Computed values

DFT-r2SCAN gives MgTiZn2 (space group Fm-3m) a calculated band-gap energy of 0.00 eV. WC gives Si₂CSn (space group Fmm2, orthorhombic) a lowest ω_opt(Γ) (< 0 if imaginary) of 134.0 1/cm. PET-OMAD-S (machine-learned potential) predicts that Na₂ZnSiS₂Se₂ (space group Fmm2, orthorhombic) (ε_biax = +2.4% in the (010) plane, all other strains zero) has a ΔE vs. the undeformed cell of 8.409 meV/atom and a mean in-plane stress (negative in compression) of 2.203 GPa. CAM-B3LYP gives Ca₄SeTe₃ (space group Cmmm, orthorhombic) a calculated band-gap energy of 5.08 eV. r²SCAN+D3(BJ) predicts that SiAsS (space group P1̄, triclinic) (remark: without LO-TO splitting) has a highest optical phonon frequency at Γ of 544 1/cm. MACE-MPA-0 (machine-learned potential) gives Ir₂InAl (space group P4/mmm, tetragonal) a formation energy of -0.49 eV atom⁻¹. RPA@r²SCAN predicts that GaB₂P₂Sb (space group P3m1, trigonal) has a formation energy of -0.06 eV atom⁻¹. DFT-PBEsol predicts that BaZrAs₂ (space group P6₃/mmc, hexagonal) has a density of states N(E) averaged over approximately EF ± 0.2 eV of 0.207 states/eV per atom, a Hill shear modulus of 37.78 GPa, an E_Hill of 95.84 GPa, an elastic stiffness constant C11 of 98.88 GPa, an elastic stiffness constant C12 of 45.05 GPa and an elastic stiffness constant C13 of 53.05 GPa.